DFT results

When C on O's site next to C on O's site in alpha-quartz SiO2 [P3221] is calculated with r²SCAN (remark: C_O–C_O(-4) may not be converged), the binding energy (positive if they attract) (C_O(-2) + C_O(-2) → C_O–C_O(-4)) is -2.27 eV.
We ran r²SCAN on Zr₈Si(101) [#139] (terminated by half a layer of Zr₂Si, with 3 Zr beneath) and found that its tensile surface stress averaged over directions is 1.4 N/m.